DFT results

r²SCAN predicts that orthorhombic In₃RhIr₂Ti₂Zr (Amm2, No. 38) has a mean Ti–neighbor distance (13 nearest neighbors) of 2.976 Å. optB88-vdW gives a substitutional Bi impurity at the Pb site (Bi_Pb) (next to 4 S and 2 Se) in monoclinic SnPbSSe (P2/m, No. 10) (1-in-8 replacement) (remark: doubtful: it includes the strain energy of another functional's geometry) a substitution energy of 0.86 eV. r²SCAN gives the (11-20) face of hexagonal SnNi₂Sb (P-6m2, No. 187) (film 3.9 angstroms in thickness) (remark: doubtful) an electronic density of states near the Fermi level (within about 0.2 eV) of 0.448 states/eV per atom. r²SCAN predicts that the (100) face of orthorhombic Zn₃CdMgTe₅ (Imm2, No. 44) (film 4.4 angstroms in thickness) has an ionization potential of 5.59 eV.